- (110)-oriented SrRh$_{2}$SiGe surface (P4/nmm), 4.2 Å thick: optB86b-vdW (remark: doubtful) density of states within about 0.2 eV of the Fermi level 0.583 states/eV per atom
- W2IrPt (P4/mmm), (110) surface, 5.8 Å film: HSE06 hybrid DFT (remark: doubtful) density of states within about 0.2 eV of the Fermi level 0.644 states/eV per atom
- (11$\bar{2}$0)-oriented BaCa$_{2}$Mg$_{2}$In$_{2}$ surface (R$\bar{3}$m), 10.2 Å thick: GGA-PBEsol density of states within about 0.2 eV of the Fermi level 0.731 states/eV per atom
- (11$\bar{2}$0)-oriented Sc$_{2}$SbTe surface (R$\bar{3}$m), 8.2 Å thick: HSE06 hybrid DFT density of states within about 0.2 eV of the Fermi level 0.578 states/eV per atom
- VHf$_{3}$NbC$_{5}$, (010) slab, approximately 9 Å thick, indexed in the ordered unit cell, with W on the outermost Nb sites: WC density of states within about 0.2 eV of the Fermi level 0.284 states/eV per atom
- MgHfZn, (100) film, about 8 Å thick: r2SCAN meta-GGA density of states within about 0.2 eV of the Fermi level 0.644 states/eV per atom
- Pt5NiGeSi2 (Amm2), (010) surface, 5.8 Å film: HSE06 hybrid DFT density of states within about 0.2 eV of the Fermi level 0.315 states/eV per atom
- MgVN$_{2}$ (R$\bar{3}$m): mBEEF density of states within about 0.2 eV of the Fermi level 0.188 states/eV per atom, mean Fermi velocity 1.951 10⁵ m/s, spin polarisation near the Fermi level 83.81 %, largest spin moment on one atom 1.101 μB
- (001)-oriented Nb$_{11}$W surface (Immm), 9.8 Å thick: r2SCAN meta-GGA density of states within about 0.2 eV of the Fermi level 1.093 states/eV per atom
- CaRuCuSi2, (100) film, about 8 Å thick, with Sr for the outermost Ca: DFT-LDA density of states within about 0.2 eV of the Fermi level 0.609 states/eV per atom
- (110)-oriented VIr$_{3}$In$_{2}$ surface (P4/mmm), 6.2 Å thick: DFT-LDA density of states within about 0.2 eV of the Fermi level 0.995 states/eV per atom
- Hf$_{3}$Rh$_{2}$CuGaAl$_{2}$ (Amm2): HSE06 hybrid DFT density of states within about 0.2 eV of the Fermi level 0.167 states/eV per atom